DFT results

1. rhombohedral VMnCo4Si2 in R-3m: r²SCAN volume 11.1 Å³/atom
2. cubic MgPd2Au in Fm-3m: r²SCAN formation energy -0.50 eV/atom
3. orthorhombic Ac2S3 (actinium(III) sulfide) in Pnma: r²SCAN formation energy -2.54 eV/atom
4. orthorhombic W2OsB2 in Pnnm, (031) face: r²SCAN surface energy 2.68 J/m2
5. spinel magnesium scandium selenide in Fd-3m: r2SCAN+rVV10 formation energy -1.83 eV/atom
6. cubic CaPb31Se32 in Pm-3m: r2SCAN+rVV10 formation energy -0.72 eV/atom
7. Ge2N3H in Cmc21: a fit to the RPA's screening (on r2SCAN's bands) inverse range of the screening 1.36 Å⁻¹
8. monoclinic Co2ZnB in C2/m: r2SCAN+rVV10 magnetic moment 0.00 μB/atom
9. monoclinic germanium phosphide, N interstitial: the study of a defect (r2SCAN+rVV10, against HSE06's band edges) defect's formation energy in mid-gap, under the growth that favours it 2.28 eV, interstitial's formation energy in mid-gap, from its element 1.25 eV
10. monoclinic Ca8Y7Bi8AlSe32 in Cm: r²SCAN density 5.33 g/cm³, energy above competing phases 43 meV/atom, cohesive energy 4.16 eV/atom
11. rhombohedral Y16RhHf15O56 in R-3m: r²SCAN (remark: the magnetic order is undecided) largest atomic moment 0.59 μB, magnetisation 0.01 T
12. orthorhombic Ga2VO4 in Imma: r2SCAN+U bulk modulus 200 GPa
13. Fe8Pt in I4/mmm, (101) surface: r²SCAN surface energy 2.40 J/m2
14. orthorhombic Sc4Sb3Se in Cmmm: GGA-PBEsol (remark: 100% if the elements aren't told apart) share of the equilibrium shape on its main form of face 68 %
15. ZrNiAl-type GdPdAl, neutral vacancy on the Al sublattice: r²SCAN change of the net moment by a vacancy 0.46 μB
16. Hf3PbN in Cmcm, neutral N vacancy: r²SCAN change of the net moment by a vacancy 0.00 μB
17. orthorhombic germanium monoselenide: r2SCAN+rVV10 shear modulus 20 GPa, Young's modulus 49 GPa
18. triclinic Y16Mo15O48Se in P-1, (011) face: r2SCAN+U surface energy 1.44 J/m2
19. rhombohedral ordered In1.5Al0.5O3 in R-3, Cu interstitial: the study of a defect (r2SCAN, against HSE06's band edges) defect's formation energy in mid-gap, under the growth that favours it 1.85 eV, mid-gap cost of interstitial Cu from its element 1.85 eV
20. orthorhombic Ba5PbBi2 in Cmcm: r²SCAN elongation of the equilibrium shape 1.03, flatness of the equilibrium shape 1.252, share of the equilibrium shape on its main form of face 24 %, mean surface energy of the equilibrium shape 0.47 J/m², formation energy of a 5 nm particle -0.838 eV per atom, sphericity of the equilibrium shape 0.96
21. wurtzite-stannite Cu2MgSiS4: an optimally tuned hybrid (PBE-based) tuned share of exact exchange at short range 25.8 %, spread of the Wannier function that it's tuned on 3.41 Å²
22. Mg8Hg3SnS12 in P1: r2SCANh volume 23.9 Å³/atom
23. ScRh3B in Pm-3m: RPA on RPBE's orbitals, for r2SCAN+rVV10's lowest face surface energy by the RPA 2.54 J/m²
24. Ti2Cu3 in P4/nmm, (110) surface: r²SCAN work function 4.47 eV